| Formula | Symmetry | System | Theory | Remark | Result | experimental value |
|---|---|---|---|---|---|---|
| Na3H2I | Immm, orthorhombic | (100) slab, 8.6 Å film | HISS | - | CBM depth below vacuum 1.00 eV | - |
| AgF (silver fluoride) | P6_3/mmc, hexagonal | (10-10) slab, 7.9 Å film | HSE12 | - | calculated lowest direct bandgap 2.123 eV | bulk AgF (Fm-3m): smallest direct gap = 4.63 eV (single crystal, direct transition at zone centre) |
| L12 ZnCu3 | - | (111) slab, 6.3 Å film | PBEsol | - | work function φ 4.71 eV | - |
| wurtz-stannite Cu2MgSiS4 | - | silicon-site arsenic (AsSi), 1 in 4 | LDA | doubtful | M_tot per cell 0.382 Bohr magnetons; maximum local spin moment 0.037 Bohr magnetons | - |